Computed values

Q: What does DFT (r2SCAN) give for Ba2Sr4N3H3 in C2/m, no. 12?
A: The compression modulus is 38 GPa.

Task: estimate the DFT (r2SCAN) result for TiIr2Ga in I4/mmm, no. 139.
Answer: compression modulus 252 GPa

Task: estimate the SevenNet-0 (machine-learned potential) result for Cu4Zn2Si2S6TeSe in Pm, no. 6.
Answer: compression modulus 65 GPa

Task: estimate the DFT (LDA) result for Sn3S4Se2 in P3m1, no. 156.
Answer: compression modulus 38 GPa

Q: What does DFT (PBEsol) give for LaAu2ZnGa2 in P-3m1, no. 164?
A: The compression modulus is 97 GPa.

Task: estimate the GFN1-xTB (tight binding) result for Ag2ZnBr4 in P-42m, no. 111.
Answer: compression modulus 14 GPa

Task: estimate the DFT (PBEsol) result for Fe3Ni7 in C2/m, no. 12.
Answer: compression modulus 220 GPa

Task: estimate the DFT (PBEsol) result for Cs2Ca2PSb in P4mm, no. 99.
Answer: compression modulus 20 GPa

Task: estimate the r²SCAN+D3(BJ) result for AlGeSe in C2/m.
Answer: compression modulus 37 GPa

Q: What does DFT (PBEsol) give for K2HgGeSe4 in I-42m?
A: The compression modulus is 23 GPa.

Task: estimate the HSEsol result for Ca2Ir4InGe3 in P-4m2, no. 115.
Answer: compression modulus 153 GPa

Task: estimate the EAM (force field) result for Ag5Al6 in C2/m, no. 12.
Answer: compression modulus 99 GPa

Task: estimate the PET-OMat-S (machine-learned potential) result for Ba4CaTe5 in R-3m, no. 166.
Answer: compression modulus 29 GPa

Task: estimate the rVV10 result for SrMgBiI in R-3m.
Answer: compression modulus 23 GPa

Q: What does PET-MAD-S 1.6 (machine-learned potential) give for Hg8Zn4Se6TeS5 in Cm, no. 8?
A: The compression modulus is 52 GPa.

Q: What does PET-OMat-S (machine-learned potential) give for Cs2CdPb in Cmcm, no. 63?
A: The compression modulus is 9 GPa.

Task: estimate the PET-MAD-S 1.6+D3(BJ) (machine-learned potential) result for La5Y3S8 in R-3m, no. 166.
Answer: compression modulus 82 GPa

Task: estimate the PET-OMat-S (machine-learned potential) result for Hf2Fe3Sn in P63/mmc.
Answer: compression modulus 128 GPa

Q: What does MACE-MPA-0 (machine-learned potential) give for MgHfZn in P4/nmm, no. 129 (remark: doubtful: it relaxed to a cell whose proportions differ from the given one's by over 8%)?
A: The compression modulus is 69 GPa.

Q: What does EAM (force field) give for Ag9Cu in C2/m, no. 12?
A: The compression modulus is 109 GPa.

Task: estimate the DFT (PBEsol) result for Sc4Rh2Ga in R-3m, no. 166.
Answer: compression modulus 106 GPa

Task: estimate the DFT (PBEsol) result for HfZrNbN2 in R3m, no. 160.
Answer: compression modulus 239 GPa

Q: What does MACE-MPA-0 (machine-learned potential) give for Co8Au in I4/mmm?
A: The compression modulus is 178 GPa.

Task: estimate the rVV10 result for PoBiBr in P3m1, no. 156.
Answer: compression modulus 28 GPa

Task: estimate the SevenNet-0 (machine-learned potential) result for Ta4Nb4Pb in Imm2, no. 44.
Answer: compression modulus 156 GPa

Q: What does PET-OMat-S (machine-learned potential) give for Ca4GaP in P4/mmm, no. 123?
A: The compression modulus is 33 GPa.

Task: estimate the PET-MAD-S 1.6 (machine-learned potential) result for NaCuTiF6 in P312, no. 149.
Answer: compression modulus 68 GPa

Task: estimate the MACE-MPA-0 (machine-learned potential) result for Au4In3Sb3 in P3m1, no. 156.
Answer: compression modulus 66 GPa

Q: What does DFT (r2SCAN) give for Na2MnH6 in Fm-3m, no. 225?
A: The compression modulus is 23 GPa.

Q: What does DFT (r2SCAN) give for BaCu2Si in C2/m, no. 12?
A: The compression modulus is 64 GPa.

Q: What does DFT (PBEsol) give for AuAg4 in I4/mmm?
A: The compression modulus is 130 GPa.

Task: estimate the PBEsol0 result for MgCdS2 in P-4m2, no. 115.
Answer: compression modulus 64 GPa